## C6Hf2Si3W (space group No. 156), V_C^{0} (site 3 of 6), 36-atom host supercell
DFT-r2SCAN results
density of states within about 0.4 eV of the Fermi level: 0.255 states/eV per atom